Simulation summary

With r²SCAN (VASP), we obtain for oxygen chemisorbed on a one-atom-thick aluminum overlayer on iridium on the (0001) face of rhenium at +6 percent strain an adsorption energy of oxygen at a coverage of 1/4 ML of -4.89 eV, an E_ads(O) from 1/4 to 1/2 ML of -5.04 eV, an E_ads(O) from 1/2 to 1 ML of -5.32 eV and an O–surface stretching frequency at 1/4 ML of 472 cm-1.
With r²SCAN (VASP), we obtain for oxygen on Mo_ML/Ag(111) an adsorption energy of oxygen at a coverage of 1/4 ML of -5.09 eV, a Δφ(θ = 1/4 ML) of -0.37 eV and an O–surface stretching frequency at 1/4 ML of 463 cm-1.